With RPBE, we obtain for S substituting for N (next to 2 Al) in In2Al2N3P in Cm (1 in 12) (remark: doubtful: it includes the strain energy of another functional's geometry) a substitution energy of -0.05 eV. With MACE-MPA-0 (machine-learned potential), we obtain for a lanthanum dopant on a magnesium site (site 2 of 3) in ordered Mg0.375Zn0.625O in Imm2, No. 44 (sublattice concentration 1/6) a substitution energy of -0.21 eV. Calculations on a phosphorus dopant on a selenium site (next to 2 Ti and 1 Zr) in ordered Zr0.5Ti0.5SeTe in Pm, No. 6 (sublattice concentration 1/8) with PBE+D3(BJ) yield a substitution energy of 1.19 eV. With MACE-MPA-0 (machine-learned potential), we obtain for Nb substituting for Zr in ZrNi4Zn in F-43m (1 in 4) a substitution energy of 1.00 eV. Calculations on a hafnium dopant on a niobium site (site 2 of 4) in ordered NbAs0.5P0.5 in P1, No. 1 (sublattice concentration 1/12) with AM05 (remark: doubtful: it includes the strain energy of another functional's geometry) yield a substitution energy of -0.16 eV. Calculations on In substituting for Ir in IrO2 in P42/mnm (1 in 8) with vdW-DF-C09 (remark: doubtful: it includes the strain energy of another functional's geometry) yield a substitution energy of -0.85 eV. Calculations on a fluorine dopant on an oxygen site (4-fold site) in baddeleyite-type hafnium oxide (sublattice concentration 1/16) with rev-vdW-DF2 (remark: doubtful: it includes the strain energy of another functional's geometry) yield a substitution energy of 2.28 eV. With DFT-r2SCAN, we obtain for an arsenic dopant on a silicon site in LaCu2Si2 in I4/mmm, No. 139 (sublattice concentration 1/10) (remark: doubtful: it includes the strain energy of another functional's geometry) a substitution energy of -0.54 eV. Calculations on Ge substituting for Si in SrSi2 in P4132 (1 in 16) with DFT-PBE (remark: doubtful: it includes the strain energy of another functional's geometry) yield a substitution energy of -0.06 eV. Calculations on a cadmium dopant on a sodium site (site 2 of 3) in Na2TaO3 in C2/m, No. 12 (sublattice concentration 1/12) with PET-OMat-S (machine-learned potential) yield a substitution energy of 3.50 eV. Calculations on Sn substituting for Ga (site 2 of 2) in InGaAlAs3 in Cm (1 in 6) with DFT-PBE (remark: doubtful: it includes the strain energy of another functional's geometry) yield a substitution energy of 1.17 eV. With DFT-PBE, we obtain for Si substituting for P in Ga4AsPSb2 in Pm (1 in 4) a substitution energy of 1.04 eV. With DFT-PBEsol, we obtain for a lanthanum substitutional in hcp yttrium (sublattice concentration 1/36) a substitution energy of 0.10 eV. With DFT-PBEsol, we obtain for a silicon dopant on a germanium site in ScTaGe2Te2 in P4mm, No. 99 (sublattice concentration 1/8) a substitution energy of -0.01 eV. With DFT-PBEsol, we obtain for a sulfur dopant on a selenium site (site 1 of 5) in ordered CdSe0.625Te0.375 in Cm, No. 8 (sublattice concentration 1/10) a substitution energy of -0.06 eV. With SevenNet-0 (machine-learned potential), we obtain for a selenium dopant on a sulfur site in ZrS (zirconium monosulfide) in P4/nmm, No. 129 (sublattice concentration 1/16) a substitution energy of 0.55 eV. With DFT-PBEsol, we obtain for a gallium dopant on a silicon site (next to 2 Ge, 1 Ir and 5 Ni) in IrNi3GeSi3 in Pm, No. 6 (sublattice concentration 1/12) a substitution energy of 0.35 eV. Calculations on a bismuth dopant on a selenium site (3-fold site) in ordered Sb2Se1.5Te1.5 in P-1, No. 2 (sublattice concentration 1/9) with PBEsol+D3(BJ) (remark: doubtful: it includes the strain energy of another functional's geometry) yield a substitution energy of 0.61 eV. Calculations on a tantalum dopant on a zirconium site (next to 3 C and 3 N) in Zr3CN2 in P-3m1, No. 164 (sublattice concentration 1/12) with DFT-PBEsol yield a substitution energy of 1.06 eV. With DFT-r2SCAN, we obtain for Ga substituting for Si (next to 3 Hf, 2 Si and 4 Zr) in ZrHfSi2 in P21/m (1 in 16) (remark: doubtful: it includes the strain energy of another functional's geometry) a substitution energy of 0.36 eV. Calculations on a mercury dopant on a gallium site in ordered In0.5Ga0.25Al0.25Sb in P1, No. 1 (sublattice concentration 1/4) with DFT-r2SCAN (remark: doubtful) yield a substitution energy of 0.95 eV. Calculations on a phosphorus dopant on a carbon site (next to 3 Si and 1 Ta) in TaSiC2 in R3m, No. 160 (sublattice concentration 1/14) with DFT-PBE yield a substitution energy of -0.38 eV. With DFT-PBE, we obtain for a carbon dopant on a phosphorus site (site 2 of 2) in ordered InP0.4As0.6 in Cm, No. 8 (sublattice concentration 1/6) (remark: doubtful: it includes the strain energy of another functional's geometry) a substitution energy of 3.46 eV. With PET-OMat-S (machine-learned potential), we obtain for Ge substituting for As in GaAlAsSb in R3m (under +2% of biaxial strain in the (0001) plane (on the ordered crystal's own axes), 1 in 7) a substitution energy of 0.95 eV. With r2SCAN+D3(BJ), we obtain for a germanium dopant on a phosphorus site (next to 4 Ga) in ordered Ga0.75Al0.25P in Amm2, No. 38 (sublattice concentration 1/16) (remark: doubtful: it includes the strain energy of another functional's geometry) a substitution energy of 1.89 eV. With DFT-PBEsol, we obtain for a lithium dopant on a sodium site (site 3 of 3) in Na3BiO4 in P2/c, No. 13 (sublattice concentration 1/12) a substitution energy of -0.30 eV. With SevenNet-l3i5 (machine-learned potential), we obtain for an indium substitutional in hexagonal-diamond germanium (sublattice concentration 1/36) a substitution energy of 0.48 eV. Calculations on a nitrogen dopant on an oxygen site (site 2 of 4) in Ca2GeO4 (calcium orthogermanate) in P21/c, No. 14 (sublattice concentration 1/16) with PW91 (remark: doubtful: it includes the strain energy of another functional's geometry) yield a substitution energy of 5.35 eV. With MACE-MPA-0 (machine-learned potential), we obtain for a selenium dopant on an arsenic site (site 2 of 2) in Ga7As4Sb3 in R3, No. 146 (sublattice concentration 1/8) a substitution energy of -0.08 eV. With AM05, we obtain for a silver dopant on a platinum site in Mo6IrPt in Pm-3, No. 200 (sublattice concentration 1/4) (remark: doubtful: it includes the strain energy of another functional's geometry) a substitution energy of 1.95 eV. Calculations on an aluminum dopant on a silicon site in ordered Ni2Ge0.5Si0.5 in Pmn21, No. 31 (sublattice concentration 1/4) with DFT-PBEsol yield a substitution energy of 0.12 eV. Calculations on a tin dopant on a thallium site in Li3TlTe3 in Pm-3m, No. 221 (sublattice concentration 1/4) with MACE-MPA-0 (machine-learned potential) yield a substitution energy of -0.59 eV.